Calculated properties

## TcLa6O12 [R-3, #148]
r²SCAN results
density-of-states mass of conduction electrons: 9.5 mₑ
conduction-band effective DOS at 300 K: 7.3e+20 per cm³
splitting between the lowest CB and the next like-spin CB: 0.00 eV
energy distance to the bottom of the conduction band of opposite spin: 0.39 eV
effective mass of holes: 9.3 mₑ
hole DOS effective mass: 4.7 mₑ

## triclinic NbRbO3
r²SCAN results
density-of-states mass of conduction electrons: 5.8 mₑ
conduction-band effective DOS at 300 K: 3.5e+20 per cm³
energy difference between the first and second conduction bands: 0.14 eV
effective mass of holes: 5.5 mₑ
hole DOS effective mass: 7.5 mₑ
effective density of states in the valence band at 300 K: 5.1e+20 per cm³

## AlLi5S4 [Pmmn, #59]
r²SCAN results
density-of-states mass of conduction electrons: 0.50 mₑ
conduction-band effective DOS at 300 K: 8.9e+18 per cm³
energy difference between the first and second conduction bands: 0.06 eV
effective mass of holes: 1.5 mₑ
hole DOS effective mass: 2.5 mₑ
effective density of states in the valence band at 300 K: 1e+20 per cm³

## BiLiF6 [R-3, #148]
r²SCAN results
density-of-states mass of conduction electrons: 1.3 mₑ
conduction-band effective DOS at 300 K: 3.8e+19 per cm³
effective mass of holes: 12 mₑ
hole DOS effective mass: 33 mₑ
effective density of states in the valence band at 300 K: 4.8e+21 per cm³
E(VB) − E(VB−1): 0.00 eV

## WTaMg2O6 [R3, #146]
r2SCAN+U results
density-of-states mass of conduction electrons: 14 mₑ
conduction-band effective DOS at 300 K: 1.3e+21 per cm³
splitting between the lowest CB and the next like-spin CB: 0.03 eV
effective mass of holes: 22 mₑ
hole DOS effective mass: 27 mₑ
effective density of states in the valence band at 300 K: 3.5e+21 per cm³

## CuYCaS3 [P21/m, #11]
r²SCAN results
density-of-states mass of conduction electrons: 1.4 mₑ
conduction-band effective DOS at 300 K: 4e+19 per cm³
energy difference between the first and second conduction bands: 0.58 eV
effective mass of holes: 1.3 mₑ
hole DOS effective mass: 4.8 mₑ
effective density of states in the valence band at 300 K: 2.7e+20 per cm³

## C23H16 [P-1, #2]
r2SCAN+rVV10 results
density-of-states mass of conduction electrons: 3.9 mₑ
conduction-band effective DOS at 300 K: 1.9e+20 per cm³
energy difference between the first and second conduction bands: 0.28 eV
effective mass of holes: 5.9 mₑ
hole DOS effective mass: 4.9 mₑ
effective density of states in the valence band at 300 K: 2.7e+20 per cm³

## LaKSe2 [R-3m, #166]
r2SCAN+rVV10 results
density-of-states mass of conduction electrons: 1.6 mₑ
conduction-band effective DOS at 300 K: 4.9e+19 per cm³
energy difference between the first and second conduction bands: 1.01 eV
effective mass of holes: 1.2 mₑ
hole DOS effective mass: 2.1 mₑ
effective density of states in the valence band at 300 K: 7.7e+19 per cm³